Computed values

Within HSE06+D3(BJ), C₂N₂O₆S₂ (No. 15) (under 4.5 GPa) is found to have a calculated smallest direct gap of 5.305 eV. Within DD-r²SCANH, B₂C₈CdN₈ (No. 164) is found to have a calculated smallest direct gap of 9.822 eV. Within DFT-PBEsol, Cs2TiClBr5 (I4mm) is found to have a calculated smallest direct gap of 1.497 eV. CdPb₃S₄ (No. 123) was studied in DFT-r2SCAN, where its calculated smallest direct gap equals 0.597 eV. Within DFT-HSE06, CsS₃Si (No. 2) is found to have a calculated smallest direct gap of 3.499 eV. ScAl2BN4 (P2/m) (on the lattice of GaAl2BN4) was studied in DFT-r2SCAN, where its calculated smallest direct gap equals 2.132 eV. Within PBE0, K2HgSiTe4 (I-42m) is found to have a calculated smallest direct gap of 2.350 eV. phenanthrene (C₁₄H₁₀) was studied in N12-SX, where its calculated smallest direct gap equals 3.661 eV. Within DFT-HSE06, HfZrN2O (I4mm) (on the lattice of HfTiN2O) is found to have a calculated smallest direct gap of 3.118 eV. Li3CuI4 (Amm2) was studied in DSH, where its calculated smallest direct gap equals 5.551 eV. Within HSE06+D3, C7H9NO2S (P1) (at 1 GPa) is found to have a calculated smallest direct gap of 5.104 eV. Within DFT-HSE06, Li₆N₈NbPb₄Ta (No. 5) is found to have a calculated smallest direct gap of 2.513 eV and a median of the optical transition energies of 5.384 eV. Within HISS, Cu₂Lu₂PbS₆Sr (No. 38) (at the lattice parameters of Lu₂Cu₂SrPbSe₆) is found to have a calculated smallest direct gap of 3.038 eV. Within DFT-HSE06, MgPb₃Se₄ (No. 166) (uniaxial strain ε = -0.75% along [11̄00]) is found to have a calculated smallest direct gap of 0.943 eV. AgCu₃Si₂Te₈Zn₂ (No. 5) (ε_biax = +1% in the (010) plane) was studied in TASK, where its calculated smallest direct gap equals 0.903 eV. CaNbVO6 (Cm) was studied in Hartree-Fock, where its calculated smallest direct gap equals 12.56 eV. O₃RuTi (No. 161) was studied in DFT-r2SCAN, where its calculated smallest direct gap equals 0.635 eV. C₃Se₈ (No. 2) (under 1 GPa) was studied in HISS, where its calculated smallest direct gap equals 2.301 eV and its hole eff. mass (directional harmonic avg.) equals 0.864 m0. Within DFT-HSE06, strontium hexafluorosilicate (No. 148) is found to have a calculated smallest direct gap of 9.539 eV. Br₂Cl₄Pb₃ (No. 164) was studied in LDA (VWN), where its calculated smallest direct gap equals 2.932 eV. Within rMGGAC, MgHfN2 (P3m1) (-1% biaxial strain in the (11-20) plane) is found to have a calculated smallest direct gap of 3.941 eV. Within DSH, normal spinel magnesium aluminate (uniaxial strain ε = +1.5% along [111]) is found to have a calculated smallest direct gap of 8.875 eV and a median of the optical transition energies of 16.75 eV. Within vdW-DF2, Zr2Sn3S6Se4 (P3m1) is found to have a calculated smallest direct gap of 0.832 eV. C18H12N2S2 (C2) was studied in HSE06+D3(BJ), where its calculated smallest direct gap equals 3.839 eV and its hole eff. mass (directional harmonic avg.) equals 2.367 m0.